DFT results

formula	space group	case	measured	theory	remark	conduction-band effective mass [m_0]
CdPbO2	#99	-	-	rev-vdW-DF2	doubtful	0.69
GaBP2	#156	-0.8% biaxial strain in the (0001) plane	-	PBE+D3(BJ)	-	0.31
Si2GeO6	#21	-1% biaxial strain in the (010) plane	-	PBEsol	-	0.55
orthorhombic zinc silicon nitride	-	+3% uniaxial strain along [010], other dimensions held	-	PBE+D3(BJ)	-	0.32
monoclinic hafnium(IV) oxide	#14	+1% uniaxial strain along [010]	-	PBE	-	1.35
Y3GeN3O2	#42	+1.5% biaxial strain in the (001) plane, other dimensions held	-	PBEsol	-	0.66
B4N3P	#215	-	-	r²SCAN	-	0.35
CaMgPCl	R3m	-	-	GLLB-SC	-	0.48
AgHg2GaS4	#31	-	-	PBEsol	-	0.06
Tl2TeO3 (thallium(I) tellurite)	#12	-	-	PBEsol	-	0.53
SnGe4SiN8	#6	-2.4% uniaxial strain along [100], other dimensions held	-	PBE+D3(BJ)	-	0.28
vacancy-ordered double perovskite Rb2SnBr6	Fm-3m	-0.75% biaxial strain in the (001) plane	-	r²SCAN	-	0.36
LiSbO3 (lithium metaantimonate)	#148	on the lattice of LiBiO3	-	PBEsol	-	0.39
KSrHfBiO6	#216	-	-	r²SCAN	-	0.37
InP (indium monophosphide)	-	+1.5% uniaxial strain along [110], other dimensions held	unstrained InP (F-43m): electron mass = 0.078 m_e (Γ valley)	RPBE	-	0.05
WSeTe	-	two-dimensional (2D) nanosheet, -1% uniaxial strain in its plane, at right angles to a shortest lattice vector	-	PBEsol	doubtful	0.53
γ-copper monoiodide	#216	-	electron mass = 0.33 m_e (from emission band temperature shift, exciton-electron collision emission)	PBE	-	0.15
cubic caesium lead fluoride	#221	-0.75% uniaxial strain along [001]	-	PBEsol	-	0.40
Zn2GeSiN4	#4	+4.5% shear strain between [001] and [010]	-	PBE	-	0.27
ordered Sn0.25Ge0.75Se	#6	+1% uniaxial strain along [100]	-	rev-vdW-DF2	doubtful	0.32
ordered Ge0.5Si0.5O2	#69	at 16 GPa	-	r²SCAN	-	0.61
MgCdZnO3	#8	-	-	PBEsol+U	-	0.21
ZnAl2ZrN4	#6	at 3 GPa	-	PBEsol	-	0.36
LiNbO3 (lithium metaniobate)	#12	-0.8% uniaxial strain along [010]	-	LDA	-	1.20
LiBiO3 (lithium bismuthate)	#167	at 7.5 GPa	-	PBEsol	-	0.56
Na2Li2SSe	#160	-	-	LDA	-	0.30
HfZr2SiO8	#6	-	-	vdW-DF2	-	0.77
RbYSn2O6	#121	-	-	PBEsol	-	0.31
MgZnSSe	#156	at 6 GPa	-	GLLB-SC	-	0.23
SrH4O3	#26	-	-	optB88-vdW	-	0.48
Ba2ZrTiO6	#123	+2.4% biaxial strain in the (001) plane	-	PBEsol	-	0.60
wurtzite GaP	P63mc	+2.4% uniaxial strain along [11-20], other dimensions held	unstrained GaP (zincblende, F-43m): electron mass = 0.35 m_e (X minimum)	PBEsol	-	0.17